Simulation summary

NiSi (nickel monosilicide) (Pnma, no. 62), Sb substitutional on Si / RPBE on r²SCAN geometries (remark: not checked against measurements) / solution energy (against bulk Sb and bulk Si): 1.59 eV
bare Rh(111) surface, ordered monolayer of the phosphonic acid C11H23O3P (R-PO(OH)2 → RPO3H* + ½ H2, R = undec-10-enyl), 3.22 molecules per nm², 1 per cell / rev-vdW-DF2 (remark: this kind of calculation missed its lab check; such changes were mostly too negative) / change in work function on coating: -1.13 eV
cyclo-C(CH₂CH₃)CH₂CH₂CH₂CH adsorbed on Ir(100) / rev-vdW-DF2 (remark: this method missed its lab check) / adsorption energy (negative if bound): -1.82 eV / formation energy (against CH4(g) and H2(g)): 4.06 eV
Ga₂O₃ in the amorphous phase, Ga atom (bonded to 4 O; 2.81 Å from the defect) at interstitial H (charge +1; as a hydroxyl; nearest metals Ga at 2.4 Å, Ga at 2.4 Å, Ga at 2.8 Å, Ga at 3.0 Å and Ga at 3.3 Å) / r2SCAN meta-GGA (remark: such values missed their lab check; a learned potential made the glass; the sign means little, as η is near 1) / quadrupole coupling C_Q of ⁷¹Ga: -7.3 MHz / field-gradient asymmetry η: 0.94
single O vacancy in the near-interface region of an amorphous SiO₂/(2̄01)-oriented β-Ga₂O₃ structure, 6.1 Å into the β-Ga2O3 from interface 1, total charge 0, reaction: the O vacancy + H2 → 2 H on its cations / HSE06 hybrid DFT (remark: one path at one site in one model; the H2 is bound to the site; not checked against measurements) / energy of the initial state relative to the neutral site alone and H2 in the gas: 2.33 eV / energy of the transition state relative to the neutral site alone and H2 in the gas: 2.39 eV / energy of the final state relative to the neutral site alone and H2 in the gas: 0.69 eV
hafnon (hafnium(IV) silicate), defect pair of a missing O atom and a N substitutional on O, charge +3, atom: N with 1 O at 1.57 Å, 1 Si at 1.81 Å and 2 Hf at 2.24 to 2.34 Å, part of the defect / PBEsol ΔSCF on r²SCAN geometries (remark: such values missed their lab check; less sure, as charge may have moved towards the hole) / core-level N 1s binding-energy shift (relative to N on O's site at charge -1): 5.11 eV
NbB₂ (niobium diboride) (P6/mmm, no. 191), Ta diffusion by exchange with a vacancy, on Nb's site, paired with a vacancy of Nb / RPBE on r²SCAN geometries (remark: not checked against measurements) / solute-vacancy binding energy (positive if they attract): 0.06 eV
α-cristobalite SiO2(101) with 4.9 single silanols per nm², band of the antisymmetric W-F stretch of F bonded to W (the lower in wavenumber of 2 such; one mode per cell) at the reacting site after the step O-SiMe3* + WF6 → O-WF5* + SiMe3F (earlier: SiMe3(NMe2) binds at O-H and loses NMe2 as HNMe2), 1.6 nm² cell / rev-vdW-DF2 (remark: such values missed their lab check in r2SCAN+rVV10; the product may have lower forms) / harmonic wavenumber: 603 cm-1
CoSi2 (Fm-3m), P trapped at a vacancy of Co, P next to 8 Si / r2SCAN meta-GGA / shortest P-Si distance: 2.46 Å / distance of P from the nearest ideal Co site (a vacated one): 0.00 Å
reaction Co(iPr-amd)2* → Co(iPr-amd)* + iPr-amd* on Co/Si-terminated CoSi(100) precovered with 5.1 Cl per nm², 1.56 nm² cell, iPr-amd: N,N'-diisopropylacetamidinate / harmonic transition-state theory on RPBE//rev-vdW-DF2 (remark: includes a transfer of charge that depends on the cell, and is probably overstated; the surface itself rearranges; the layer rearranges into a higher form than its reference, and a lower one may exist; a lower path may have been missed; no saddle was found on the path; may be too fast, as any rise to the separated fragments isn't counted; may be bound too weakly, as this method favours another spin) / log10 of the forward rate constant in s⁻¹ (200 °C): -48.5 / log10 of the forward rate constant in s⁻¹ (300 °C): -38.7 / log10 of the forward rate constant in s⁻¹ (400 °C): -31.8
monoclinic zirconium(IV) oxide, H substitutional on O, threefold O site, charge +1, no free-carrier scattering, 1e20 defects/cm³, axes a < b < c / HSE06 (partly with r²SCAN force constants) + T-matrix and Boltzmann transport (remark: the same calculation in r2SCAN missed its lab check on dopants that give free carriers; the defect's scattering is probably a little low; the host's anharmonic force constants fit less well than usual) / lattice thermal conductivity at 300 K (along b): 11.0 W/(m K)
TiSi2 (Fddd), randomly placed In atoms on Si sites, 11.9 per 100 lattice sites, or 18% of the Si sites / LDA on PBEsol geometries / density of states at the Fermi level: 0.52 states/(eV atom)
Al(CH₃)₃* → Al(CH₃)₂* + CH₃* step on a mixed Al/Ni-terminated NiAl(110) slab carrying 2.1 co-adsorbed PF₃ per nm², 0.94 nm² cell / harmonic transition-state theory on rev-vdW-DF2 (remark: this method missed its lab check on clean surfaces' barriers; may be too fast, as any rise to the separated fragments isn't counted) / log10 of the forward rate constant in s⁻¹ (200 °C): 11.0 / log10 of the forward rate constant in s⁻¹ (300 °C): 11.3 / log10 of the forward rate constant in s⁻¹ (400 °C): 11.4 / log10 of the reaction probability per collision from the gas (300 °C, if the layer doesn't block it): -0.3
a shorted capacitor of polar (Pca21) Hf0.5Zr0.5O2 (001) between Mo(110) electrodes, 8 cation planes thick, ordered alloy, bcc Mo strained to fit the film, abrupt single-domain model, polarization counted from cubic fluorite, with 1/2 H added for each outermost cation at its top interface, polarized toward the top interface / r²SCAN+rVV10 (remark: not checked against measurements) / out-of-plane electric field in the film (negative if it opposes the polarization): 1.7 MV/cm
periclase (magnesium monoxide), defect pair of a N substitutional on O and a Li substitutional on Mg, charge -1, spin 1/2, about C4v symmetry / HSE06 hybrid DFT / net spin on all the Li atoms: 0.04 electrons / net spin on all the Mg atoms: 0.04 electrons / net spin on all the N atoms: 0.80 electrons / net spin on all the O atoms: 0.12 electrons
the aqueous cleavage of the Al-N bond of AlF2(H2O)-NHAl(OH)2(H2O) (a cluster model of AlN) by H2O2 (keeping its O-O bond), 3 further explicit waters, etchant at 1 mol/L, an alternative to the lowest path found, a path on which the metal first binds the new group / ωB97M-V/SMD//B3LYP-D4 (remark: this method missed its lab check; rough, as a constrained structure stands in for a saddle; the metal has fewer neighbors than in many solids, so may react far more easily than its film; the metal may hold too few waters; ωB97M-V's barriers on metals are below measured ones; forms with a further bridge, which can be much lower, were left out) / Gibbs energy barrier at 25 °C (largest rise from the reactants or any minimum reached first): 66.5 kJ/mol